First-principles data

Q: What does LDA give for SnNi<sub>2</sub>Se<sub>3</sub> (P-3m1)?
A: The density is 7.38 g/cm³, the energy above competing phases is 27 meV/atom and the states at Fermi level is 0.68 per eV per atom.

Task: estimate the r2SCAN result for the (11-26) surface plane of GaMnV<sub>6</sub> (R-3m).
Answer: work function 3.8 eV

Q: What does HSE06 give for AgMnF4 (P2_1/c, no. 14)?
A: The calculated least direct gap is 3.14 eV.

Q: What does HSE06 give for PdNa<sub>2</sub>F<sub>5</sub> (P2<sub>1</sub>/c)?
A: The calculated band gap is 3.0 eV.